crystal	system	theory	remark	result
the reaction cyclo[C(CH3)(SiH3)CHCHCHCH]* → cyclo[C(CH3)(SiH2)CHCHCHCH]* + H* on Si-terminated ZrSi2(021) (axes c < a < b)	-	harmonic transition-state theory on RPBE//rev-vdW-DF2	-	log10 of the reverse reaction rate per site in s⁻¹ at unit coverages and 300 °C 3.2; log10 of the reaction probability per gas-surface collision at 300 °C -10.2
the reaction HCOOH* → CHOH* + O* on Ru(0001) precovered with 4.9 C2H5 per nm²	1.02 nm² cell	harmonic transition-state theory on rev-vdW-DF2	this method missed its lab check on clean surfaces' barriers; the layer rearranges into a higher form than its reference, and a lower one may exist; an adsorbed state may be short-lived; the layer has a lower arrangement that the search missed; the barrier may be too high, as the path starts above the reactants' lowest state; the search may have missed a lower arrangement of the layer	log10 of the reverse reaction rate per site in s⁻¹ at unit coverages and 300 °C -0.9
elementary step SiI3OC(CH3)(CHC(CH3)(O))* → SiI2OC(CH3)(CHC(CH3)(O))* + I* over the Co/Si-terminated CoSi2(110) slab	-	harmonic transition-state theory on r2SCAN+rVV10//rev-vdW-DF2	the same calculation in rev-vdW-DF2 missed its lab check on barriers; the saddle has no imaginary mode on a rigid slab	log10 of the reverse reaction rate per site in s⁻¹ at unit coverages and 300 °C -5.4; log10 of the reaction probability per gas-surface collision at 300 °C 0.0
elementary step Si2H6* → 2 SiH3* on a NiSi(111) slab exposing both Ni and Si and precovered with 1.7 CH2CHCH2/nm²	1.16 nm² of surface per periodic cell	harmonic transition-state theory on rev-vdW-DF2	this method missed its lab check on clean surfaces' barriers; the saddle has no imaginary mode on a rigid slab; the surface itself rearranges; an earlier saddle may be higher	log10 of the reverse reaction rate per site in s⁻¹ at unit coverages and 300 °C -1.9; log10(reaction probability per collision from the gas) at 300 °C, site blocking by the layer ignored -1.6
the reaction Si3H8* → SiH3SiH2* + SiH3* on Si-terminated tetragonal MoSi2(112) precovered with 4.0 N(CH3)2 per nm²	1.24 nm² cell	harmonic transition-state theory on RPBE//rev-vdW-DF2	an adsorbed state may be short-lived; only an estimate, as no saddle converged	log10 of the reverse reaction rate per site in s⁻¹ at unit coverages and 300 °C -1.8
dissociation of adsorbed CH3CH2OH into adsorbed CH3CHOH and H on Mo(110) at an EtCp precoverage of 2.3 nm⁻²	1.75 nm² of surface per periodic cell	harmonic transition-state theory on RPBE//rev-vdW-DF2	-	log10 of the reverse reaction rate per site in s⁻¹ at unit coverages and 300 °C -1.6; log10(reaction probability per collision from the gas) at 300 °C, site blocking by the layer ignored -20.9
SiCl(CH3)3* → SiCl(CH3)2* + CH3* on W(110)	-	harmonic transition-state theory on RPBE//rev-vdW-DF2	the path may rise further; a lower path, on which other bonds change too, may exist; only an estimate, as no saddle converged; further bonds break past the saddle	log10 of the reverse reaction rate per site in s⁻¹ at unit coverages and 300 °C -3.1; log10 of the reaction probability per gas-surface collision at 300 °C -15.7
the reaction Rh(CH3)(PF3)2* + H* → Rh(PF3)2* + CH4* on Rh(100)	-	harmonic transition-state theory on optB88-vdW//rev-vdW-DF2	the same calculation in rev-vdW-DF2 missed its lab check on barriers; a ligand is bound by another atom than usual; the barrier may be far too high, as the path may not begin at the reactant's lowest pose	log10 of the reverse reaction rate per site in s⁻¹ at unit coverages and 300 °C 5.3